Sc4NiAl12 (space group Im-3m) by r²SCAN => interband ε2 (3 eV) 18, interband ε2 (5 eV) 11
O2SbY2 (space group #139), Mössbauer hyperfine parameters of 121Sb by r²SCAN => isomer shift against InSb (Sb) -0.49 mm/s, quadrupole coupling (Sb) 16.39 mm/s, field gradient Vzz (Sb) -37.4 ×10²¹ V/m², field gradient's asymmetry (Sb) 0.00
GaNb2Ni3 (space group #69) by r²SCAN => volume 13.3 Å³/atom
C2NbTi (space group #166) by r²SCAN => interband ε2 (3 eV) 17, interband ε2 (5 eV) 11
Fe4SeTe3 (space group #44) by r2SCAN+rVV10 => mean Bader charge (Fe) 0.57 e, mean Bader charge (Te) -0.51 e, mean Bader charge (Se) -0.74 e
La3S3Se (space group #148) by r2SCAN+rVV10 => reflectance (450 nm) 22 %, reflectance (550 nm) 19 %, reflectance (633 nm) 17 %, reflectance (650 nm) 16 %
AuCa2Cu3Ge4 (space group #115) by r²SCAN => width of hyperbolic range 0.00 eV, mean interband ε2 from 800 to 2500 nm 30
Ag4Au5Ge (space group #123) by r²SCAN => volume 17.5 Å³/atom
LaRh6SiSn3 (space group #187) by r²SCAN => colour CIELAB (L*) 78, colour CIELAB (a*) -1, colour CIELAB (b*) 1, colour CIELAB (C*) 1
CuLaO6OsSr (space group #1) by r2SCAN+U => volume 12.4 Å³/atom
Ti5O (space group C2/c) by r²SCAN => resistivity times mean free path along worst axis 35.0 ×10⁻¹⁶ Ω m²
CdHgI4In2 (space group #12) by r2SCAN+rVV10 => nearest neighbours (Cd–I) 2.95 Å, nearest neighbours (Hg–In) 3.26 Å
lanthanum cobalt manganite (La2CoMnO6) (space group #14) by r2SCAN+U => electrons per atom (filled shells, La 5d) 1.1, band centre from the valence band top (filled shells, La 5d) -3.35 eV, electrons per atom (filled shells, La 4f) 0.2, band centre from the valence band top (filled shells, La 4f) -2.39 eV, electrons per atom (filled shells, Co 3d) 7.1, band centre from the valence band top (filled shells, Co 3d) -2.81 eV
Au3Ba2PtSn4 (space group #115) by r²SCAN => plasma frequency 4.65 eV, rms Fermi velocity 6.73 ×10⁵ m/s, resistivity times mean free path 16.2 ×10⁻¹⁶ Ω m², lowest plasma frequency 3.08 eV, highest plasma frequency 5.26 eV, resistivity times mean free path along best axis 12.6 ×10⁻¹⁶ Ω m²
SrGaOsO5 (space group C2/c) by HSE => theoretical band gap 2.50 eV
Pd2Pt5Zn2 (space group C2/m) by r²SCAN => resistivity times mean free path along worst axis 15.9 ×10⁻¹⁶ Ω m²
K3Ba2AmO6 (space group C2/m) by r²SCAN => volume 19.1 Å³/atom
cobalt monosilicide (CoSi) (space group #14) by r²SCAN => permittivity at 633 nm (ε1) 12, permittivity at 633 nm (ε2) 20
AuPd3Sb (space group #15) by r²SCAN => field gradient Vzz (Sb) 4.00 ×10²¹ V/m², field gradient's asymmetry (Sb) 0.70, quadrupole coupling size (Sb) 52.5 MHz, highest NQR line (Sb) 14.6 MHz
α-AsRh2 by r²SCAN => electrons per atom (filled shells, Rh 4d) 8.3, band centre from the Fermi level (filled shells, Rh 4d) -2.62 eV, electrons per atom (filled shells, As 4s) 1.5, band centre from the Fermi level (filled shells, As 4s) -12.65 eV, electrons per atom (filled shells, As 4p) 3.3, band centre from the Fermi level (filled shells, As 4p) -5.34 eV
FMn2O3 (space group #38) by r2SCAN+U => nearest neighbours (Mn–O) 1.85 Å, nearest neighbours (Mn–F) 1.97 Å
Tl (space group P63/mmc) by r²SCAN => field gradient Vzz (Tl) -3.82 ×10²¹ V/m², field gradient's asymmetry (Tl) 0.00
Ir2Y2Zn (space group #15) by r²SCAN => reflectance (450 nm) 47 %, reflectance (550 nm) 48 %, reflectance (633 nm) 52 %, reflectance (650 nm) 52 %
Co2PdZr6 (space group #71) by r²SCAN => volume 19.3 Å³/atom